Crystal & Symmetry & System & Functional & Remark & Result \\
\hline
tantalum nitride & P-62m, hexagonal & ε structure, uniaxial tensile stress in the [2-1-10] direction & PBEsol & - & true stress σ at a tensile strain of 21.6% 56.7 GPa \\
CH$_{3}$NH(ads) → CH$_{2}$NH(ads) + H(ads) on Al-terminated D023-ZrAl$_{3}$(110) & - & - & rev-vdW-DF2 & this method missed its lab check & energy barrier for the surface reaction from the adsorbed initial state 2.05 eV \\
isolated Y adatom on Ru(10-10) & - & - & transition-state theory on PBEsol & the same calculation in r2SCAN+rVV10 missed its lab check on barriers & hopping rate per path in the second easiest direction at 25 °C 2e-08 s⁻¹; hopping rate per path in the second easiest direction at 100 °C 0.00018 s⁻¹; hopping rate per path in the second easiest direction at 250 °C 6.0 s⁻¹; hopping rate per path in the second easiest direction at 400 °C 1900 s⁻¹ \\
L12 Al$_{3}$Sc Σ5 (310)[001] STGB containing W substituted for Sc & - & boundary loaded with 0.95 solute atoms per nm² & r2SCAN & not checked against measurements & E$_{seg}$ (best site, relative to the matching site in bulk Al$_{3}$Sc, negative if bound) -0.78 eV \\
Ni$_{2}$Al$_{3}$ ALD (thermal, substrate: Al-terminated Ni$_{2}$Al$_{3}$(10-11), pulse 1: Ni(CO)$_{4}$, pulse 2: AlH$_{3}$(N(CH$_{3}$)$_{3}$)) & - & doses: 10 Pa for 2 s then 100 Pa for 10 s, with 5 s purges & a mean-field microkinetic model on RPBE//rev-vdW-DF2 (worse than guessing on published processes) & this model missed its lab check; growth from the precursor alone may be false; the model has no sink for the precursor's carbon, so any that stays limits growth; saturation is unsure, as dense layers rebuild the surface; the cycles deposit an excess of the co-reactant's metal, with solid Al2O3 favoured; the co-reactant alone keeps depositing its own metal & net GPC (Al, 100 °C) 15000 atoms/nm²; net GPC (Ni, 100 °C) 0.00 atoms/nm² \\
amorphous Ga-Zn-O with Ga:Zn = 1:5 & - & Zn atom (bonded to 4 O; 3.88 Å from the defect) at interstitial H (charge +1; as a hydroxyl; nearest metals Ga at 2.5 Å, Zn at 2.6 Å, Zn at 2.9 Å, Zn at 2.9 Å and Zn at 3.0 Å) & HSE06 on r²SCAN geometries & such values missed their lab check; a learned potential made the glass & ⁶⁷Zn C_Q -20.2 MHz \\
bare RuO2(110) & - & ordered monolayer of the phosphonic acid C18H39O3P (R-PO(OH)2 → RPO3H* + H*, R = octadecyl, H* on a surface anion), 3.4 molecules per nm², 2 per cell & rev-vdW-DF2 & this kind of calculation missed its lab check; r2SCAN+rVV10's magnetism here may be an artefact; such changes were mostly too negative; a proton has passed between the heads, so the equation gives their average form; without spin, though the layer may be magnetic & work function difference (coated minus uncoated) -0.55 eV \\
titanium carbide & Fm-3m, cubic & vacancy-mediated migration of osmium, at a C lattice site with a paired C vacancy, rich limits bounded by the pure elements or by spontaneously forming vacancies, no competing compounds included & PBEsol on r²SCAN geometries & the same calculation in r2SCAN missed its lab check; an upper bound; diffusion in real samples may be far faster & Q with thermal equilibrium vacancies (Ti-rich limit) 0.99 eV; Q with thermal equilibrium vacancies (C-rich limit) 1.66 eV \\
gaseous BrF & - & name: bromine monofluoride & binary-encounter-Bethe (BEB) theory on G0W0 levels//ωB97X-D3(BJ) & not checked against measurements & total ionization cross section at an incident electron energy of 100 eV 4.89 Å²; total ionization cross section at an incident electron energy of 200 eV 4.04 Å²; total ionization cross section at an incident electron energy of 500 eV 2.46 Å²; total ionization cross section at an incident electron energy of 1000 eV 1.51 Å² \\
Ta5N6 & P63/mcm & interstitial Au & PBEsol on r²SCAN geometries & not checked against measurements & solution energy of Au relative to bulk Au 6.05 eV \\
bond cleavage in adsorbed AlH(N(CH$_{3}$)$_{3}$) yielding the adsorbates AlH and N(CH$_{3}$)$_{3}$ on aluminum-terminated NiAl(100) & - & - & RPBE//rev-vdW-DF2 & this method puts whole depositions too far uphill & reaction energy E$_{rxn}$, non-interacting separate adsorbates 0.02 eV \\
AuSn intermetallic & P6$_{3}$/mmc, hexagonal & NiAs prototype, fully relaxed shear in the (10-10)[-12-10] slip system & r2SCAN & - & shear component of the Cauchy stress at an imposed shear strain of 1.4% 0.24 GPa; shear component of the Cauchy stress at an imposed shear strain of 3.5% 0.56 GPa; shear component of the Cauchy stress at an imposed shear strain of 7% 0.97 GPa; shear component of the Cauchy stress at an imposed shear strain of 10.5% 1.49 GPa; shear component of the Cauchy stress at an imposed shear strain of 14% 2.03 GPa; shear component of the Cauchy stress at an imposed shear strain of 17.5% 2.50 GPa \\
boron phosphide & F-43m, cubic & [111] tensile deformation with full transverse and shear relaxation & r2SCAN & - & separation of the boron–phosphorus neighbours most extended by the load at 12.5% applied tensile strain 2.220 angstrom; separation of the boron–phosphorus neighbours most extended by the load at 15% applied tensile strain 2.294 angstrom; separation of the boron–phosphorus neighbours most extended by the load at 17.5% applied tensile strain 2.377 angstrom \\
niobium trialuminide & I4/mmm, tetragonal & D0₂₂ structure, uniaxial strain normal to (110), lateral dimensions fixed & r2SCAN & - & dilatation at 1.2% applied strain in tension 1.2 %; dilatation at 3% applied strain in tension 3.0 %; dilatation at 6% applied strain in tension 6.0 %; dilatation at 9% applied strain in tension 9.0 %; dilatation at 12% applied strain in tension 12.0 %; dilatation at 15% applied strain in tension 15.0 % \\
bare Ge(100), with buckled dimers (p(2×2)) & - & O atom (bonded to 2 H, and to Ge of the surface) of intact adsorbed H2O, coverage 0.78 per nm² & PBEsol ΔSCF on r²SCAN+rVV10 geometries & - & O 1s binding energy (referenced to the vacuum level of the adsorbate-free surface, calibrated to one measured line) 538.91 eV \\
O vacancy near the interface of HfO2/SiO2 on Si(001) (model 2) & - & 1.0 Å into amorphous SiO$_{2}$ from interface 1, the upper Si(001) face against SiO$_{2}$ & r2SCAN & one site in one model; shallow levels aren't counted & thermodynamically stable charge state across the entire band gap of Si 0.00 e \\
gaseous AsN & - & name: arsenic mononitride & binary-encounter-Bethe (BEB) theory on G0W0 levels//ωB97X-D3(BJ) & this method missed its lab check & maximum total ionisation cross section by electron impact 5.49 Å² \\
short-circuited W(110)/Hf$_{0.5}$Zr$_{0.5}$O$_{2}$(001)/W(110) capacitor with a polar Pca2_1 film & - & 8 cation planes thick, ordered alloy, bcc W strained to fit the film, abrupt single-domain model, polarization counted from cubic fluorite, with 1/2 F added for each outermost cation at its top interface, at the bottom electrode & LDA on r²SCAN+rVV10 geometries & the same calculation in r2SCAN+rVV10 missed its lab check; includes any change in the interface's bonding & switching-induced shift of the electron injection barrier (P away from minus toward the electrode) -0.39 eV \\
luzonite AlGa$_{3}$As$_{4}$ & - & arsenic-site germanium, atomically ordered alloy & HSE06 & may be too deep; not checked against measurements & transition level ε(−1/0) measured from the VBM 0.28 eV; transition level ε(−1/0) measured down from the CBM 1.39 eV \\
cassiterite (tin dioxide) & - & tin-site molybdenum, charge +1, spin 1/2, about D2h symmetry, nucleus: O with 1 Mo at 1.99 Å and 2 Sn at 2.10 to 2.11 Å, 1.99 Å from the atom with the most spin, mean of 4 alike & r²SCAN on HSE06 geometries & - & ¹⁷O C$_{Q}$ 3.47 MHz; spin-up minus spin-down electron count in the atom's Voronoi cell 0.024 electrons \\
amorphous indium gallium zinc oxide with an atomic ratio of In:Ga:Zn = 1:3:6 & - & O atom (bonded to 1 Ga and 2 Zn; 3.37 Å from the defect) at an O vacancy holding one H (charge +1; as H on metal; the missing O was bonded to 1 Ga and 3 Zn; nearest metals Ga at 1.7 Å, Zn at 2.0 Å, Zn at 2.1 Å, Zn at 2.6 Å and Zn at 3.4 Å) & r2SCAN & such values missed their lab check; a learned potential made the glass; the sign means little, as η is near 1 & C_Q(¹⁷O) -5.15 MHz; quadrupolar asymmetry 0.99 \\
thermal ALD of iridium from cyclopentadienylbis(ethylene)iridium(I) and H$_{2}$O on Ir(211) & - & doses: 10 Pa for 2 s then 100 Pa for 10 s, with 5 s purges & a mean-field microkinetic model on r²SCAN+rVV10//rev-vdW-DF2 (worse than guessing on published processes) & this model missed its lab check; every site acts as a step edge in the model; the precursor already loosens a ligand as it lands; the model has no sink for the precursor's carbon, so any that stays limits growth; no growth of Ir, with solid C favoured; that may be false, as this functional puts deposition too far uphill; not yet steady & net GPC (Ir, 100 °C) 0.017 atoms/nm² \\
4H-silicon carbide & P6$_{3}$mc, hexagonal & carbon-vacancy pair ($\mathrm{C_{Si}}$–$\mathrm{V_{Si}}$), lowest formation energy configuration for each q & HSE06 & the spin is unsure; its two charges lie on unlike sites or axes; not checked against measurements & Fermi level above E$_{V}$ at which the stable charge state changes between 0 and -1, for a hydrostatic volume change of -1.5% 1.439 eV; Fermi level above E$_{V}$ at which the stable charge state changes between 0 and -1, for a hydrostatic volume change of +1.5% 1.455 eV; defect level E(0/-1) − E$_{v}$, (001) biaxial strain of -2% 1.352 eV; defect level E(0/-1) − E$_{v}$, (001) biaxial strain of +2% 1.375 eV; CTL (0/-1) from the valence band edge at -1% strain, [100] uniaxial loading, most favourable orientation 1.380 eV; CTL (0/-1) from the valence band edge at +1% strain, [100] uniaxial loading, most favourable orientation 1.429 eV \\
RuCl2(CO)3/RuAl(100) (Al-terminated, Al precoverage 14.9 nm⁻²) & - & slab area 1.61 × 10⁻¹⁴ cm² per cell & r²SCAN+rVV10//rev-vdW-DF2 & the same calculation in rev-vdW-DF2 missed its lab check on clean surfaces; the surface itself rearranges; it may split as it lands; an adsorbed state may be short-lived; the layer is metastable; the clean surface's cell may differ in width & change in adsorption energy relative to the clean surface (positive = weaker binding) -0.03 eV \\
initially bare TiN(100), after 5.6 exchanges per nm² of N for O & - & one impact of a neutral 25 eV Ar atom, incident along the normal, aimed at a point 0.1 Å from the highest Ti atom, on a line that passes 0.10 Å from Ti 0.2 Å below the top and 1.94 Å from N at the top, slab at 0 K, at the moment of the greatest force on the projectile & r²SCAN+rVV10 on r²SCAN geometries & not checked against measurements; one trajectory, not a mean & potential energy V (zero for the slab at rest with the projectile far away) 15.27 eV \\
gas-phase reaction MoOCl4 + Si(OCH3)(OSiH3)3 → Mo(OSi(OSiH3)3)(CH3O)Cl4 & - & second reactant: a molecular model of a methoxy group; surface modeled: silica & ωB97X-D3(BJ) & - & Hirshfeld charge on Mo in the product 0.85 e; product Hirshfeld net charge on the reaction-site Si 0.61 e \\
outward diffusion of H at the stepped Rh(211) surface & - & 1.4 H atoms/nm², from its most stable site 2.15 to 4.3 Å deep to that up to 2.15 Å deep & r²SCAN+rVV10 on rescaled rev-vdW-DF2 geometries & the same calculation in rev-vdW-DF2 missed its lab check; the slab may have a lower magnetic state & overall classical barrier height (ZPE excluded) 0.43 eV \\
amorphous In-Ga-O with In:Ga = 2:1 & - & O atom (of a hydroxyl; neighbours In at 2.03 Å (which has 4 O), In at 2.17 Å (6 O); H at 0.969 Å; 0.97 Å from the defect) at interstitial H (charge +1; as a hydroxyl; nearest metals In at 2.4 Å, In at 2.4 Å, In at 3.0 Å, Ga at 3.1 Å and Ga at 3.1 Å), smeared by 1 eV, energy axis anchored to the peak position measured for ZnO & r²SCAN with half a core hole & such values missed their lab check; a learned potential made the glass & O K-edge onset energy (σ = 0.25 Mb) 532.82 eV; O K-edge XAS intensity-weighted average energy (IWAE, 528–548 eV) 540.16 eV; 1st peak energy in O K-XANES (of 3 peaks) 536.2 eV; O K-edge photoabsorption peak location (no. 2 of 3) 540.1 eV; hν at O K-edge XAS peak 3 of 3 546.3 eV \\
amorphous In-Ga-O with In:Ga = 1:2 & - & Ga atom (bonded to 6 O at 1.89 to 2.25 Å), pristine, quenched model 3 & HSE06 on r²SCAN geometries & such values missed their lab check; a learned potential made the glass & C_Q (e²qQ/h) of ⁷¹Ga 18.7 MHz \\
homogeneous gas-phase ligand metathesis Si(OCH$_{3}$)$_{4}$ + SiH$_{3}$N(CH$_{3}$)$_{2}$ → Si(N(CH$_{3}$)$_{2}$)(OCH$_{3}$)$_{3}$ + SiH$_{3}$OCH$_{3}$ & - & - & transition-state theory with Eckart tunneling on PW6B95-D3(BJ)//ωB97X-D3(BJ) & not checked against measurements & common logarithm of the high-pressure limiting rate coefficient in cm³ molecule⁻¹ s⁻¹ at 100 °C -23.4; common logarithm of the high-pressure limiting rate coefficient in cm³ molecule⁻¹ s⁻¹ at 200 °C -22.1; common logarithm of the high-pressure limiting rate coefficient in cm³ molecule⁻¹ s⁻¹ at 300 °C -21.2; common logarithm of the high-pressure limiting rate coefficient in cm³ molecule⁻¹ s⁻¹ at 400 °C -20.5 \\
O vacancy with added N near the interface of nitrided SiO2 on the polar faces of 4H-SiC & - & 0.9 Å past interface 1 into nitrided amorphous SiO$_{2}$ on the 4H-SiC(0001) Si face & HISS & one site in one model; shallow levels aren't counted; its rebonding leaves an atom further out short of a bond & equilibrium defect charge at E$_{F}$ − E$_{V}$ = 0, referenced to the 4H-SiC valence band 1 e; equilibrium defect charge with E$_{F}$ aligned to the bottom of the conduction band of 4H-SiC -1 e \\
Ta(110) with 4.9 Cl per nm² on its terrace & - & etch step *TaCl2 + *Cl → TaCl3(g) (the Ta is an adatom, and takes Cl from the terrace), 1.23 nm² cell & transition-state theory on rev-vdW-DF2//r²SCAN+rVV10 & not checked against measurements; a higher saddle may lie on the way; the products lie above the transition state & log10 of the barrier-crossing rate constant in s⁻¹ at 25 °C 4.9; log10 of the barrier-crossing rate constant in s⁻¹ at 250 °C 8.1; log10 of the barrier-crossing rate constant in s⁻¹ at 600 °C 9.8 \\